Simulation summary

Compound  Symmetry  System  Theory  Remark  Result
SbTe  No. 164  Mo_Sb (site 1 of 3), 1 in every 18 substituted  PBEsol+DMFT  -  maximum dynamically screened moment of a d shell in the paramagnetic state 2.652 Bohr magnetons; max. instantaneous d moment 2.961 Bohr magnetons
ThCr2Si2-type NdCo2P2  -  (101) surface, 7.1-Å-thick slab  PBEsol+DMFT  -  maximum dynamically screened moment of a d shell in the paramagnetic state 0.122 Bohr magnetons; max. instantaneous d moment 1.377 Bohr magnetons; quasiparticle mass renormalisation 1.216
MoMnIrSi  F-43m  (110) surface, 6.3 Å film  PBEsol+DMFT  -  maximum dynamically screened moment of a d shell in the paramagnetic state 3.483 Bohr magnetons; max. instantaneous d moment 3.663 Bohr magnetons
intermetallic MnCu2Ga  No. 225  -  PBEsol+DMFT  -  maximum dynamically screened moment of a d shell in the paramagnetic state 3.346 Bohr magnetons; max. instantaneous d moment 3.517 Bohr magnetons
WTiSiGe3  No. 5  -  PBEsol+DMFT  -  maximum dynamically screened moment of a d shell in the paramagnetic state 0.093 Bohr magnetons; max. instantaneous d moment 1.631 Bohr magnetons; quasiparticle mass renormalisation 1.064
ScCoCuIn  F-43m  neutral Cu vacancy, 32-atom cell  PBEsol+DMFT  doubtful: the cell, or its vacuum, may be too small for this result  maximum dynamically screened moment of a d shell in the paramagnetic state 1.259 Bohr magnetons; max. instantaneous d moment 1.685 Bohr magnetons
TaMnRuGa  F-43m  neutral Ru-on-Ta antisite, 32-atom cell  PBEsol+DMFT  -  maximum dynamically screened moment of a d shell in the paramagnetic state 1.314 Bohr magnetons; max. instantaneous d moment 2.319 Bohr magnetons
Fe5Ga  C2/m  In substituting for Ga, 1 in 4  PBEsol+DMFT  -  maximum dynamically screened moment of a d shell in the paramagnetic state 2.260 Bohr magnetons; max. instantaneous d moment 2.585 Bohr magnetons
Ti4NiAl7  Immm  -  PBEsol+DMFT  -  maximum dynamically screened moment of a d shell in the paramagnetic state 0.192 Bohr magnetons; max. instantaneous d moment 1.658 Bohr magnetons; quasiparticle mass renormalisation 1.203
intermetallic FeRh3Al2  No. 123  -  PBEsol+DMFT  -  maximum dynamically screened moment of a d shell in the paramagnetic state 2.961 Bohr magnetons; max. instantaneous d moment 3.088 Bohr magnetons
IrCo5Ni  I4mm  (100) surface, 3.8 Å film  PBEsol+DMFT  -  maximum dynamically screened moment of a d shell in the paramagnetic state 1.465 Bohr magnetons; max. instantaneous d moment 1.832 Bohr magnetons; quasiparticle mass renormalisation 3.293
intermetallic FeCo2Pt  No. 99  -  PBEsol+DMFT  -  maximum dynamically screened moment of a d shell in the paramagnetic state 2.251 Bohr magnetons; max. instantaneous d moment 2.629 Bohr magnetons
MnIr2Al4  R-3m  (0001) surface, 6.7 Å film  PBEsol+DMFT  -  maximum dynamically screened moment of a d shell in the paramagnetic state 3.163 Bohr magnetons; max. instantaneous d moment 3.368 Bohr magnetons
LiMnO2 (lithium manganese oxide)  No. 70  Mg_Li, 1 in every 8 substituted  PBEsol+DMFT  -  maximum dynamically screened moment of a d shell in the paramagnetic state 4.788 Bohr magnetons; max. instantaneous d moment 4.808 Bohr magnetons
MnAgIn2Te4 (manganese silver indium telluride)  No. 121  Re_Mn, 1 in every 4 substituted  PBEsol+DMFT  -  maximum dynamically screened moment of a d shell in the paramagnetic state 4.252 Bohr magnetons; max. instantaneous d moment 4.303 Bohr magnetons
hcp Ru  No. 194  -  PBEsol+DMFT  -  maximum dynamically screened moment of a d shell in the paramagnetic state 0.084 Bohr magnetons; max. instantaneous d moment 1.585 Bohr magnetons; quasiparticle mass renormalisation 1.186